Computed values

phosphorus(V) oxide (P₄O₁₀) (R3c, rhombohedral)
functional: r²SCAN
formation enthalpy: -2.08 eV per atom
measured: formation enthalpy = -2984 kJ/mol (hexagonal, single crystal, 298.15 K, relative to white phosphorus)

BaNiO3-type barium titanium trisulfide
functional: r²SCAN+rVV10
formation enthalpy: -1.97 eV per atom

Rh3S4 (C2/m)
functional: r²SCAN
formation enthalpy: -0.53 eV per atom

HSQ (H₂Si₂O₃) (Fdd2, orthorhombic)
functional: r²SCAN
formation enthalpy: -1.91 eV per atom

IBr (Cmcm)
functional: r²SCAN+D4
formation enthalpy: -0.07 eV per atom
measured: IBr (Cmc21): formation enthalpy = -10.5 kJ/mol (298 K)

RbLaPdO₃ (rubidium lanthanum palladium oxide) (C2/m, monoclinic)
functional: r²SCAN
formation enthalpy: -2.17 eV per atom

Rb₂KScF₆ (rubidium potassium scandium fluoride) (I4/m, tetragonal)
functional: r²SCAN
formation enthalpy: -3.57 eV per atom

KGaTe2 (I4/mcm)
functional: r²SCAN+rVV10
formation enthalpy: -0.84 eV per atom

M-type lutetium orthotantalate
functional: r²SCAN+rVV10
formation enthalpy: -3.58 eV per atom

Be₃B (beryllium boride) (Cmcm, orthorhombic)
functional: r²SCAN+rVV10
formation enthalpy: 0.00 eV per atom

germanium(II) sulfide (GeS) (Cmcm, orthorhombic)
functional: r²SCAN+rVV10
formation enthalpy: -0.21 eV per atom
measured: GeS (Pnma): formation enthalpy = -69 kJ/mol (298 K)

LiBrO₃·H₂O (P1, triclinic)
functional: rev-vdW-DF2
formation enthalpy: -0.81 eV per atom

InAlS₂ (indium aluminum sulfide) (C2/c, monoclinic)
functional: r²SCAN
formation enthalpy: -0.96 eV per atom

AuAsSe (Cm)
functional: r²SCAN
formation enthalpy: -0.02 eV per atom

NaLi5As2 (R-3m)
functional: r²SCAN
formation enthalpy: -0.75 eV per atom

antiperovskite Rb3AuO (Pm-3m)
functional: r²SCAN+rVV10
formation enthalpy: -0.74 eV per atom

TlCrGeS4 (P2/m)
functional: r²SCAN
formation enthalpy: -0.64 eV per atom

intermetallic MoRu₂Be (Fm3̄m, cubic)
functional: GGA-PBE
formation enthalpy: -0.13 eV per atom

Rb₄ZnSbCl₃ (Pmn2₁, orthorhombic)
functional: HSE06
formation enthalpy: -1.50 eV per atom

KLiBeF4 (P63)
functional: r²SCAN+rVV10
formation enthalpy: -3.35 eV per atom

intermetallic Y₂PdAg (Fm3̄m, cubic)
functional: GGA-PBEsol
formation enthalpy: -0.59 eV per atom

Li₂SrGeS₄ (I4̄2m, tetragonal)
functional: r²SCAN+rVV10
formation enthalpy: -1.45 eV per atom

InSnSeBr (P4/nmm, tetragonal)
functional: optB86b-vdW
formation enthalpy: -0.53 eV per atom

potassium bisulfide (KHS) (P2₁/m, monoclinic)
functional: rev-vdW-DF2
formation enthalpy: -0.83 eV per atom
measured: KHS (R-3m): formation enthalpy = -264.3 kJ/mol (298.15 K)